First-principles data

With PET-OMat-S (machine-learned potential), we obtain for Zr3TiBi2Sb2 (zirconium titanium bismuth antimonide) (#156) a heat of formation of -0.4 eV atom⁻¹.